Simulation summary

6H-MnSrO<sub>3</sub>, gap: HSE06 by Meep, on r²SCAN with the gap of HSE06 → best focus (BF) difference between two pitches on the photomask 6.9 nm, photomask dense-line image contrast 99.9 %